Crystal & Theory & Remark & Energy of the singlet relative to the triplet [kJ/mol] \\
\hline
gaseous Mo(NH2NH)I3 & r²SCAN-D4//ωB97X-D3(BJ) & the singlet is spin-contaminated, so the true gap may be twice this & 37.3 \\
gaseous Mo(CH3CH(CH3)O)Br3 & r²SCAN-D4//ωB97X-D3(BJ) & the singlet is spin-contaminated, so the true gap may be twice this & 39.4 \\